LiCrSiO4 (Pnma) by r²SCAN+U → density 3.74 g/cm³, energy above competing phases 20 meV/atom
Sr2Ag7Se6 (P-31m) by DFT-r2SCAN → density 6.52 g/cm³, energy above competing phases 44 meV/atom, cohesive energy 3.27 eV/atom, states at Fermi level 0.58 per eV per atom
Ba2 F1 N1 O3 P1 Rb1 (P21/c, monoclinic) by DFT-r2SCAN → density 5.10 g/cm³, energy above competing phases 58 meV/atom, cohesive energy 5.10 eV/atom
Ga1 Mn5 (Cmmm, orthorhombic) by DFT-r2SCAN → density 6.49 g/cm³, energy above competing phases 10 meV/atom, cohesive energy 3.26 eV/atom, states at Fermi level 0.51 per eV per atom
Mo1 Ru1 (P-3m1, trigonal) by DFT-r2SCAN → density 11.17 g/cm³, cohesive energy 5.82 eV/atom, states at Fermi level 0.894 per eV per atom
monoclinic WO2 by DFT-r2SCAN → density 10.77 g/cm³, cohesive energy 6.64 eV/atom, states at Fermi level 0.129 per eV per atom [experimental value: density 10.8 g/cm³, cohesive energy 6.6854 eV per atom (monoclinic, 0 K)]
Ru3In2Sb5 (I4/mmm) by r²SCAN+rVV10 → density 9.18 g/cm³, cohesive energy 4.14 eV/atom, states at Fermi level 0.134 per eV per atom
Cd1 Hg5 Li12 O24 Si6 (Pm, monoclinic) by DFT-r2SCAN → density 5.45 g/cm³, energy above competing phases 11 meV/atom, cohesive energy 4.65 eV/atom